Computed values

- HfAu2 (I4/mmm): GGA-PBEsol lattice constant a 3.518 Å, lattice constant c 8.658 Å, density 17.74 g/cm³, mean distance to the nearest neighbour 2.870 Å [observed: a = 3.52 Å (MoSi2 type)]
- cadmium carbodiimide (CdCN2) (I-42d), -0.75% biaxial strain in the (100) plane: HSE theoretical smallest direct gap 4.151 eV, energy relative to the unstrained cell 0.398 meV/atom, mean in-plane stress, positive in tension -0.502 GPa
- Ag3Al5 (P4mm): PET-OMat-S (machine-learned potential) elastic constant C44 20.68 GPa, Poisson's ratio (Hill average) 0.377, longitudinal speed of sound in a polycrystal 4.468 km/s, transverse speed of sound in a polycrystal 1.983 km/s, elastic Debye temperature 260.3 K
- NiAg7 (Fm-3m): PET-OMat-S (machine-learned potential) formation energy 0.09 eV per atom
- SnSiC3 (R-3m), on the lattice of GeSiC3: rVV10 (remark: without LO-TO splitting) highest zone-center phonon frequency 1270 cm⁻¹
- Lu2NiZn (Amm2): r²SCAN volume 19.9 Å³ per atom
- ScZrCu4Ga2 (P-6m2): GGA-PBEsol density of states within about 0.2 eV of the Fermi level 0.436 states/eV per atom, shear modulus (Hill average) 62.30 GPa, Young's modulus (Hill average) 160.9 GPa, elastic constant C11 225.2 GPa, elastic constant C12 98.77 GPa, elastic constant C13 70.88 GPa
- La2O2Te (I4/mmm): PET-OMat-S (machine-learned potential) mean lattice thermal conductivity at 300 K 7.288 W/(m K), lattice thermal conductivity across the c axis at 300 K 9.116 W/(m K), lattice thermal conductivity along the c axis at 300 K 3.631 W/(m K), mean lattice thermal conductivity at 300 K with a single isotope of each element 7.509 W/(m K)
- HfAl2Si (I4/mmm): GGA-PBEsol resistivity at 300 K 19.9 μΩ cm
- ordered InI0.5Br0.5 (P-1): r2SCAN+D3(BJ) (remark: doubtful: it relaxed to a cell whose proportions differ from the given one's by over 8%; without LO-TO splitting) highest zone-center phonon frequency 215 cm⁻¹
- ScRhZn2 (I4/mmm), on the lattice of ScRhCu2: GGA-PBEsol resistivity at 300 K 13.9 μΩ cm
- ZrNi6Al (P4/mmm): GGA-PBEsol (remark: without LO-TO splitting) highest zone-center phonon frequency 337 cm⁻¹